Calculated properties

Nd-doped, O-deficient tetragonal HfO₂ (P42/nmc) with Nd on 18.8% of cation sites and compensating vacancies on 4.69% of O sites (zero pressure, one Hf₂₆Nd₆O₆₁ SQS) was studied in r2SCAN+rVV10 (remark: the tetragonal cell is distorted, and is tetragonal only on average; nearer to cubic than to tetragonal), where its volume per cation site equals 34.38 Å^3.

Within PBEsol + Boltzmann transport with a constant mean free path, HfPdSi [Pnma] (geometry optimized at the r²SCAN level, axis convention b < a < c) (remark: not checked against measurements; its Fermi surface is small, so slight doping could change this greatly) is found to have an orbital MR (B ⊥ I, Bλ = 100 T nm, three-axis average) of 6.0 %, an orbital MR (B ⊥ I, Bλ = 1000 T nm, three-axis average) of 160 %, a longitudinal orbital MR (three-axis average, field × mean free path = 100 T nm) of 1.6 % and a longitudinal orbital MR (three-axis average, field × mean free path = 1000 T nm) of 19 %.

the aqueous conversion of [Sc(C4H4O6)(H2O)4]⁺ (pentagonal bipyramidal, singlet, ligand bound by 1 alcohol OH and 2 carboxyl O, protonated at alcohol O and coordinated alcohol O) to [Sc(C4H4O6)(H2O)5]⁺ (square antiprismatic, singlet, ligand bound by 1 alcohol OH and 2 carboxyl O, protonated at alcohol O and coordinated alcohol O) (balanced by liquid water; ligand, in any protonation state: L-tartrate) was studied in r2SCAN-D4/SMD//B3LYP-D4 with no outer waters (remark: not checked against measurements), where its standard Gibbs energy difference (products − reactants) at 25 °C equals 13.0 kJ mol⁻¹.

Within one-shot HSE06 on r2SCAN+rVV10 orbitals and geometries, a freestanding Hf₀.₅Zr₀.₅O₂ membrane with (011) faces and 8 cation layers, derived from the polar oIII polymorph (Pca2_1) (polar axis [001], Hf planes alternating with Zr planes, adsorbed F⁻ (positive face) and F on O sites (negative face), each at a coverage of 1 per 37 Å²) (remark: not checked against measurements; the k-mesh can miss a band edge) is found to have an electron affinity from the bulk CBM at the positive polar surface of 3.58 eV and an electron affinity from the bulk CBM at the negative polar surface of 1.55 eV.